Simulation summary

Crystal, Symmetry, Case, Theory, Surface energy γ [J/m²]
γ′-Co3Ta, -, "(3 1 1) face, t_film = 5.4 Å", PET-OMat-S (machine-learned potential), 2.90
Au2CuTa, P4/mmm, "(1 1 0) face, t_film = 8.2 Å", PBEsol, 1.82